Simulation summary

SiCl4* → SiCl3* + Cl* on Ni/Si-terminated NiSi(111) with 1.9 acac per nm², 1.54 nm² cell, acac: acetylacetonate | optB88-vdW//rev-vdW-DF2 (remark: the same calculation in rev-vdW-DF2 missed its lab check on clean surfaces' barriers; the barrier may be too low, as DFT didn't follow the whole path) | activation energy from the adsorbed reactant 0.82 eV | E_TS relative to the gas-phase reactant 0.13 eV
the reaction cyclo[CH(SiCl)CHCHCHCH]* → cyclo[CH(Si)CHCHCHCH]* + Cl* on Si-terminated Mo5Si3(110) | optB88-vdW//rev-vdW-DF2 (remark: the same calculation in rev-vdW-DF2 missed its lab check) | activation energy from the adsorbed reactant 0.83 eV
CHCHCCHCHCHC* dissociation into CCHCHCHC* and C2H2* on Pt(111) | r²SCAN+rVV10//rev-vdW-DF2 (remark: the same calculation in rev-vdW-DF2 missed its lab check) | activation energy from the adsorbed reactant 1.47 eV
SiH2(CH3)2(a) → SiH(CH3)2(a) + H(a) on the W(110) facet | optB88-vdW//rev-vdW-DF2 (remark: the same calculation in rev-vdW-DF2 missed its lab check; it probably has a faster way to split) | activation energy from the adsorbed reactant 0.06 eV | E_TS relative to the gas-phase reactant -2.09 eV
reaction NiCp(NO)* → Ni(NO)* + (Cp)* on Si-terminated NiSi2(111) precovered with 2.6 N(CH3)2 per nm², 1.15 nm² surface supercell | r²SCAN+rVV10//rev-vdW-DF2 (remark: the same calculation in rev-vdW-DF2 missed its lab check on clean surfaces' barriers) | activation energy from the adsorbed reactant 0.46 eV | E_TS relative to the gas-phase reactant -1.04 eV | transition-state energy relative to that on the clean surface, both referenced to the gas phase 0.42 eV
the reaction SiHCl3* → SiHCl2* + Cl* on Si-terminated tetragonal MoSi2(112) precovered with 6.5 Br per nm², 1.24 nm² cell | r²SCAN+rVV10//rev-vdW-DF2 (remark: the same calculation in rev-vdW-DF2 missed its lab check on clean surfaces' barriers; the surface itself rearranges; the layer rearranges into a lower form than its reference; the layer has a lower arrangement that the search missed; the barrier may be too high, as the path starts above the reactants' lowest state; counts from the reactant's rearranged layer; the top may be too high, as its layer is in a higher form than the reactant's) | activation energy from the adsorbed reactant 2.32 eV
cyclo[C(CH3)CH2CH2CH2CH2]_ads → cyclo[C(CH3)CH2CH2CH2CH]_ads + H_ads at the iridium (100) surface | rev-vdW-DF2 (remark: this method missed its lab check) | activation energy from the adsorbed reactant 0.23 eV
AlCl2F* → AlCl2* + F* on D0₂₃-ZrAl3(110), Al-terminated | r²SCAN+rVV10//rev-vdW-DF2 (remark: the same calculation in rev-vdW-DF2 missed its lab check) | activation energy from the adsorbed reactant 0.61 eV | E_TS relative to the gas-phase reactant -1.86 eV
reaction Ni(acac)* → Ni* + acac* on Al-terminated Ni2Al3(10-11), acac: acetylacetonate | rev-vdW-DF2 (remark: this method missed its lab check; the barrier may be too low, as DFT didn't follow the whole path; the barrier may be far too high, as the path may not begin at the reactant's lowest pose; an earlier saddle may be higher) | activation energy from the adsorbed reactant 0.95 eV
reaction Ru(CH2CHCH2)2(cod)* → Ru(CH2CHCH2)2* + cod* on Ru(0001) precovered with 7.5 CO per nm², 1.59 nm² cell, cod: 1,5-cyclooctadiene | optB88-vdW//rev-vdW-DF2 (remark: the same calculation in rev-vdW-DF2 missed its lab check on clean surfaces' barriers; only an estimate, as no saddle converged) | activation energy from the adsorbed reactant 2.54 eV | E_TS relative to the gas-phase reactant 0.82 eV
reaction Ti(N(CH3)2)3(Cp)* → Ti(N(CH3)2)2(Cp)* + N(CH3)2* on Si-terminated C54-TiSi2(111) precovered with 7.7 CH3 per nm², 1.82 nm² surface supercell | r²SCAN+rVV10//rev-vdW-DF2 (remark: the same calculation in rev-vdW-DF2 missed its lab check on clean surfaces' barriers; the surface itself rearranges; an adsorbed state may be short-lived; the barrier may be too high, as the path starts above the reactants' lowest state; the layer rearranges into a higher form than its reference, and a lower one may exist) | activation energy from the adsorbed reactant 2.08 eV
the reaction IrCl(CO)3* → Ir(CO)3* + Cl* on Si-terminated IrSi(011) (axes b < a < c) precovered with 7.6 I per nm², 1.57 nm² cell | r²SCAN+rVV10//rev-vdW-DF2 (remark: the same calculation in rev-vdW-DF2 missed its lab check on clean surfaces' barriers; the saddle has no imaginary mode on a rigid slab; the layer rearranges into a higher form than its reference, and a lower one may exist) | activation energy from the adsorbed reactant 2.24 eV | E_TS relative to the gas-phase reactant 1.54 eV